Calculated properties

Compound, Case, Theory, Remark, Result
"thermal ALD of RuAl on the Al/Ru-terminated (110) surface of RuAl (first half-cycle Ru(CO)5, second half-cycle AlH3(N(CH3)3))", "doses: 10 Pa for 2 s then 100 Pa for 10 s, with 5 s purges", a mean-field microkinetic model on optB88-vdW//rev-vdW-DF2 (worse than guessing on published processes), "this model missed its lab check; growth from the precursor alone may be false; the model has no sink for the precursor's carbon, so any that stays limits growth; unlimited, CVD-like growth from an endless supply of gas, off the film's composition, with solid Al2O3 favoured; the co-reactant alone keeps depositing its own metal", net Al growth per cycle (100 °C) 4.6e+06 atoms/nm²; net Ru growth per cycle (100 °C) 1.1 atoms/nm²
near-interface V_Ga-H defect in an Al2O3/GaN(0001) stack, "3.4 Å inside GaN from interface 1, Al2O3/GaN on the (0001) Ga face", HISS, one site in one model; shallow levels aren't counted; the defect moves or rebonds away from this site; includes a wider rearrangement of the stack, stable charge with the Fermi level at the VBM of GaN 5 e; stable charge with the Fermi level at the CBM of GaN -2 e
bilayer of HfSSe (S-Hf-Se from the bottom) in AbC BcA stacking, "site order: bottom to top, uppercase = anion", HSE06-D3(BJ) on r²SCAN+rVV10 geometries, not checked against measurements, electrostatic potential step (vacuum above minus below) -105.4 mV
β-Si3N4(0001) with OH and NH coverages of 6.0 and 6.0 nm⁻², "band of the rock of CH3 bonded to N (the 2nd highest in wavenumber of 3 such; 3 modes per cell) at the reacting site after the step O-H* + Hf(NMe2)4 → O-Hf(NMe2)3* + HNMe2, 1.5 nm² supercell", rev-vdW-DF2, such values missed their lab check in r2SCAN+rVV10; the product may have lower forms, harmonic wavenumber (intensity-weighted mean) 1117 cm-1
hydroxylated m-HfO2(-111) slab carrying 2.3 terminal OH and 2.3 bridging OH groups per square nanometre, "reaction O-H* + O-Mg(OH)* → (O)2Mg* + H2O (condensation; following O-H* + MgCp2 → O-Mg(C5H5)* + CpH and then O-Mg(C5H5)* + H2O → O-Mg(OH)* + CpH; the grafted Mg is bonded to two O and one OH of the surface), 1.31 nm² surface cell", r²SCAN+rVV10, -, "highest occupied level of the slab (before the step, relative to vacuum) -6.55 eV; lowest unoccupied level of the slab (before the step, relative to vacuum) -1.73 eV; change in the cell's outward dipole (at the transition state, from the surface before the step) -0.24 e Å"
"fluorinated α-Al2O3(0001), with 10.2 F per nm²", "reaction Al* + 3 F* + Hacnac(g) → Al vacancy + AlF2(acnac)(g) + HF(g) (acnac = 4-iminopent-2-en-2-olate) at a top Al atom (originally bonded to 3 F and 3 O), in a rebuilt form of the surface, 1.37 nm² cell", rev-vdW-DF2//r²SCAN+rVV10, "r2SCAN+rVV10 missed its lab check on which materials etch; the surface has many rebuilt forms, and lower ones may exist", overall reaction energy per atom removed 3.14 eV
amorphous In-Ga oxide (In:Ga = 1:5), "O atom (bonded to 3 Ga at 1.82 to 1.99 Å), defect-free, quenched sample 6", LAK on r²SCAN geometries, such values missed their lab check; a learned potential made the glass, quadrupole coupling C_Q of ¹⁷O 5.00 MHz
2-atom Co cluster on the bare AlN(10-10) surface, "lowest-energy geometry found, no chemical reaction with the support", r²SCAN+rVV10, this method missed its lab check, binding energy per atom against isolated adatoms (positive if bound) 0.51 eV; energy to detach one atom as an isolated adatom 1.02 eV; binding energy per atom against free atoms (positive if bound) 3.23 eV